Cs3NaSc2Cl9 [P-3m1]; HSE06; magnitude of the largest Sc magnetic moment within atomic spheres: 0.33 Bohr magnetons
HfAg₂RbF₈ [C2/m]; HSE06; magnitude of the largest Ag magnetic moment within atomic spheres: 0.30 Bohr magnetons; magnitude of the largest F magnetic moment within atomic spheres: 0.15 Bohr magnetons
Ba3Y2Cu2PtO10 [C2/m]; HSE06; magnitude of the largest Cu magnetic moment within atomic spheres: 0.69 Bohr magnetons
UTl₂NaCl₆ [C2/m]; HSE06; magnitude of the largest U magnetic moment within atomic spheres: 2.71 Bohr magnetons